MoAg (Cmmm, #65)
functional: DFT (PBEsol)
remark: without LO-TO splitting
highest zone-center phonon: 211 cm-1